DFT results

compound, functional, remark, "G_ads (harmonic), 10 Pa, 200 °C [eV]", "G_ads (harmonic), 10 Pa, 300 °C [eV]", "G_ads (harmonic), 10 Pa, 400 °C [eV]"
BHI2 adsorbate on Mo(321), RPBE//rev-vdW-DF2, "the same calculation in rev-vdW-DF2 missed its lab check on binding energies; some starts fell apart, so it may be short-lived", 0.76, 1.02, 1.27